Calculated properties

1. tetragonal intermetallic BaSrBi in P4/nmm, no. 129: r2SCAN+rVV10 calculated band gap in the presence of spin-orbit coupling 0.00 eV